Calculated properties

According to ωB97M-V/SMD//B3LYP-D4 with no outer waters and a literature proton hydration energy, the aqueous half-reaction [Cu(NH3)(H2O)5]³⁺ + e⁻ ⇌ [Cu(NH3)(H2O)4]²⁺ + H2O (remark: this method missed its lab check; the method's mean absolute error on like measurements is 0.49 V) has a standard potential E° vs. SHE of 3.52 V. According to ωB97M-V/SMD//B3LYP-D4 with 12 explicit outer waters, the aqueous half-reaction [GeF3(OH)2]⁻ + 2 H⁺ + 2 e⁻ ⇌ [GeF3]⁻ + 2 H2O (remark: the method's mean absolute error on like measurements is 0.19 V) has a standard potential E° vs. SHE of -0.13 V. According to ωB97M-V/SMD//B3LYP-D4 with 12 explicit outer waters, the aqueous half-reaction [Cu(C8H4O4)(H2O)4] + e⁻ ⇌ [Cu(C8H4O4)(H2O)2]⁻ + 2 H2O (ligand, in any protonation state: phthalate) (remark: the method's mean absolute error on like measurements is 0.19 V) has a standard potential E° vs. SHE of 0.04 V. According to PBE0-D3(BJ)/SMD//B3LYP-D4 with no outer waters, the aqueous half-reaction [TiOCl4]²⁻ + H2O + H⁺ + e⁻ ⇌ [TiCl4(OH)(H2O)]²⁻ (remark: the same calculation in ωB97M-V/SMD missed its lab check; the method's mean absolute error on like measurements is 0.38 V) has a standard potential E° vs. SHE of -0.22 V. At the r2SCAN-D4/SMD//B3LYP-D4 with no outer waters and a literature proton hydration energy level, the aqueous half-reaction [Mn(NH3)5(H2O)]³⁺ + e⁻ → [Mn(NH3)5(H2O)]²⁺ (remark: the same calculation in ωB97M-V/SMD missed its lab check; the method's mean absolute error on like measurements is 0.26 V) shows a standard potential E° vs. SHE of 0.56 V. At the r2SCAN-D4/SMD//B3LYP-D4 with 12 explicit outer waters level, the aqueous half-reaction [Cu(NH3)5(H2O)]³⁺ + e⁻ ⇌ [Cu(NH3)5]²⁺ + H2O (remark: the method's mean absolute error on like measurements is 0.30 V) shows a standard potential E° vs. SHE of 1.33 V. According to r2SCAN-D4/SMD//B3LYP-D4 with no outer waters, the reduction [WO2Cl2(OH)(H2O)]⁻ + H⁺ + e⁻ = [WOCl2(OH)2(H2O)]⁻ in aqueous solution (remark: the same calculation in ωB97M-V/SMD missed its lab check; the method's mean absolute error on like measurements is 0.26 V) has a standard potential E° vs. SHE of -0.46 V. At the PBE0-D3(BJ)/SMD//B3LYP-D4 with 12 explicit outer waters level, the aqueous reduction reaction [Sn(C6H4O2)(OH)4]²⁻ + 2 H⁺ + 2 e⁻ ⟶ [Sn(C6H4O2)(OH)2]²⁻ + 2 H2O (ligand, in any protonation state: catecholate) (remark: the method's mean absolute error on like measurements is 0.19 V) shows a standard potential E° vs. SHE of -0.11 V.